rhombohedral CsSiCl3 in R3m
functional: r²SCAN
V/N: 33.0 A^3/atom

monoclinic CoMnO3 in C2/m
functional: PBE+U
formation energy: -1.52 eV/atom

monoclinic Ca2MnCrO6 in P21/c
functional: r2SCAN+U
mass density: 4.53 g/cm3

orthorhombic Hf2NiPt in Pmn21
functional: r²SCAN
magnetic moment per atom: 0.00 μ_B/atom